DFT results

compound  system  functional  remark  segregation energy of lutetium relative to the middle of the film, negative if favourable [eV per Lu]
slab model of the monoclinic Hf0.5Zr0.5O2 (001) surface (P21/c, free-standing, 6 cation layers)  alternate Hf and Zr planes, 2×1 cell, no passivation, 2 Lu for Hf and 1 V_O per 53 Å² of cell area, dopants in the topmost cation layer of the face with the lower vacuum level before doping  r2SCAN on r2SCAN+rVV10 geometries  the same calculation in r2SCAN+rVV10 missed its lab check  -0.543